- the reaction H2* + Cl* → HCl* + H* on Si-terminated C54-TiSi2(111): rev-vdW-DF2 (remark: not checked against measurements) reaction energy (each species adsorbed separately) 0.58 eV
- Pt(111)/wz-Al0.67Sc0.33N(0001)/Pt(111) heterostructure under short-circuit conditions, 8 cation planes thick, ordered alloy with zigzag chains of the rarer cation, fcc Pt strained to fit the film, abrupt single-domain model, with 1/3 N removed and 1/3 O added for each outermost cation at its top interface, at the top electrode: spin-polarized r²SCAN+rVV10 on geometries relaxed without spin (remark: the same calculation in r2SCAN+rVV10 missed its lab check; includes any change in the interface's bonding) change in the electron barrier on polarization switching (pointing away from the electrode minus toward it) 0.54 eV
- Al2Ti in Cmmm, Al vacancy, with the a axis shorter than b: RPBE + transition-state theory with r²SCAN vibrations (remark: the same calculation in r2SCAN missed its lab check on diffusion in compounds) log10 of the defect's own diffusion coefficient in cm²/s at 300 °C (along a) -10.5
- gaseous Ta(SiH3)Cl4, name: tetrachloro(silyl)tantalum: ωB97M-V//ωB97X-D3(BJ) Ta 5d share of the extra electron's orbital in the relaxed anion 73 %, Cl 3p share of the extra electron's orbital in the relaxed anion 20 %, share of the extra electron's orbital in the relaxed anion that lies outside the free atoms' occupied shells 6 %, root-mean-square radius of the extra electron's orbital in the relaxed anion 1.7 Å
- gas-phase reaction WO(NH2)⁻ → W(NH2) + O⁻: ωB97M-V//ωB97X-D3(BJ) (remark: not checked against measurements; a ground state's spin is unsure) dissociation energy at 0 K 7.06 eV
- reaction Ir(cyclo[CH2CHCHCHCHCH])(MeCp)* → Ir(MeCp)* + cyclo[CH2CHCHCHCHCH]* on Ir(211): rev-vdW-DF2 (remark: an earlier saddle may be higher) Ir-C distance in the transition state (breaking bond) 3.25 Å, magnitude of the transition state's imaginary frequency (rigid slab) 104 cm-1, net Bader charge on the adsorbate in the transition state -0.12 e, zero-point correction to the forward barrier -0.01 eV
- MoSi2 in I4/mmm, no. 139, C11b-type, [110] compression, transverse and shear stresses relaxed: PBEsol true compressive stress (at 12% compressive strain) 69.7 GPa, true compressive stress (at 14% compressive strain) 80.9 GPa
- surface reaction SiCl* + H* → HCl* + Si* on the Si-terminated Mo3Si(110) surface: rev-vdW-DF2 (remark: not checked against measurements) reaction energy (each species adsorbed separately) 0.73 eV
- dissociation of adsorbed HCOOH into adsorbed CHOH and O on Ru(0001) with 1.3 preadsorbed ethylbenzene molecules per nm², 1.59 nm² cell, PhEt: ethylbenzene: rev-vdW-DF2 (remark: this method missed its lab check on clean surfaces' barriers; any barrier to entering the layer is left out) energy of the transition state relative to the gas-phase reactant -0.24 eV
- β-Si3N4 (0001) surface without adsorbates, surface N atom (bonded to 3 Si; 1.7 Å below the surface's top heavy atom; N-Si 1.70 to 1.75 Å; one of 9 alike): r²SCAN on r²SCAN+rVV10 geometries (remark: the surface is metastable, as it has a lower form) Bader charge of N (ground state) -2.31 e, Bader charge of N (with the core hole, counting its charge) -1.74 e
- a-InGaZnO (In:Ga:Zn = 1:3:2), Zn atom (bonded to 4 O and 1 H; to 4 O without the defect; 2.05 Å from the defect) at interstitial H (charge -1; as H on metal; nearest metals Ga at 1.6 Å, Zn at 2.0 Å, Ga at 2.6 Å, Ga at 2.9 Å and Ga at 3.0 Å): HSE06 on r²SCAN geometries (remark: such values missed their lab check; a learned potential made the glass; usually not the lowest form at this charge) quadrupole coupling C_Q of ⁶⁷Zn 24.4 MHz
- HCl adsorbate on a clean bixbyite Y2O3(111) slab, molecular adsorbate, areal density 0.52 nm⁻²: HSE06-D3//r²SCAN+rVV10 (remark: not checked against measurements; at best metastable, as a reacted form is lower in r2SCAN+rVV10) adsorption energy (negative if bound) -0.44 eV